When MgS0.5Se0.5/MgS0.25Se0.75 on GaAs(001) is calculated with HSE06 + SOC, the electron barrier from the first layer into the second is -0.048 eV, the hole barrier from the first layer into the second is -0.184 eV, the calculated first layer's gap is 3.804 eV and the calculated second layer's gap is 3.572 eV.
We ran dielectric-dependent PBE0 on amorphous Al0.6Si0.4N1.13 on GaN (remark: a learned potential made the glass) and found that its calculated insulator gap is 4.251 eV.
When P4/mcc TaTe4(100) on P21/m V2O5(001) is calculated with r²SCAN+rVV10 (remark: this method failed a lab check: work of separation), the work of separation is 0.50 J/m².
We ran r²SCAN+rVV10 with HSE06 band edges on an orthorhombic PtO2(110)/wurtz-stannite Cu2MgSiS4(110) junction and found that its valence offset (film less substrate) is -0.35 eV and its conduction offset (film less substrate) is -1.35 eV.
When the Nb5Si3–Si(001) interface, with interfacial Mo is calculated with r²SCAN with HSE06 band edges (remark: this method failed its lab check), the electron barrier is 0.46 eV and the hole barrier is 0.66 eV.
When Co3Tl in contact with a-ZrO2 is calculated with r2SCAN (remark: a learned potential made the glass), the work function of the parted electrode is 3.956 eV and the unrelaxed work of separation is 0.427 J/m².
When W(110) on NbB(111) (CrB structure) is calculated with r²SCAN+rVV10, the work of separation is 5.20 J/m², the work of adhesion (at most twice the metal's surface energy) is 5.20 J/m², the contact angle is 71 degrees and the spacing is 1.86 Å.
We ran r²SCAN+rVV10 on Li(110) on Si2N2O(110) (sinoite structure) and found that its spacing is 1.28 Å.
We ran r²SCAN+rVV10 on cubic YH2(110) on TiSi2(010) [Cmcm] and found that its work of separation is 2.45 J/m², its shortest distance across is 1.98 Å and its contact potential is -1.97 eV.
When amorphous SiO2/largely crystalline HfO2 with a mixed oxide layer of 75% Ca and 25% Li is calculated with r2SCAN (remark: a learned potential made the glass), the threshold shift is -0.834 V, the added thickness is 1.704 Å and the energy per cation from its crystalline oxide is -0.710 eV.
When an orthorhombic GeS(001)/cubic Ge(111) junction is calculated with r²SCAN+rVV10 with HSE06 band edges, the valence offset (film less substrate) is -1.03 eV and the conduction offset (film less substrate) is -0.02 eV.
We ran r²SCAN with HSE06 band edges on LaSi on Si(001), with segregated Ge (remark: this method failed its lab check) and found that its electron barrier is 0.21 eV and its hole barrier is 0.91 eV.